B5P3AsSb in R3m, Ge substituting for P (site 3 of 3), 1 in 12 / DFT-HSE06 / substitution energy 1.82 eV
TiRuPtAl in P4mm / DFT-PBEsol / lowest optical phonon at the zone centre (negative if imaginary) 127.1 cm⁻¹
Ir₇In in Fm-3m, No. 225, neutral B interstitial defect, 32-atom cell / DFT-PBEsol / density of states within about 0.4 eV of the Fermi level 0.787 states/eV per atom
MoAl₄ in Cm, No. 8, Al-site Fe (site 2 of 7), 1 in 24 / DFT-PBEsol / substitution energy 1.52 eV
Ti₂N (dititanium nitride) in P-3m1, No. 164, neutral missing N atom, 27-atom cell, N-rich / MACE-MPA-0 (machine-learned potential) / formation energy 4.10 eV
VCr₂Mn₃ in P4/mmm, No. 123 / PET-OMat-S (machine-learned potential) (remark: without LO-TO splitting) / highest zone-center phonon 297 cm⁻¹
MgZnSe2 in Cm, under +0.8% of biaxial strain in the (10-10) plane ({211} on the underlying cubic axes) / DD-r²SCANH / calculated widest gap near the Fermi level 3.356 eV / calculated gap between filled and empty levels 3.356 eV
YGaAl₂ in P4/mmm, No. 123, neutral native Y interstitial, 32-atom cell, from the pure elements / DFT-PBEsol / formation energy 1.07 eV